4H-SiC, Sc incorporated on the Si sublattice paired with B incorporated on the Si sublattice
functional: HSE
complex binding energy for (B_Si–Sc_Si)× from B_Si× + Sc_Si× (positive if bound): 1.14 eV
complex binding energy for (B_Si–Sc_Si)′ from B_Si′ + Sc_Si× (positive if bound): 0.62 eV
complex binding energy for (B_Si–Sc_Si)′′ from B_Si′ + Sc_Si′ (positive if bound): -0.38 eV

K₈At₅Br₃ (R3̄m), O incorporated on the Br sublattice
functional: HSE
(+/0) CTL above the VBM: 1.09 eV
(+/0) CTL below the CBM: 2.92 eV
(0/-) CTL above the VBM: 1.91 eV
(0/-) CTL below the CBM: 2.10 eV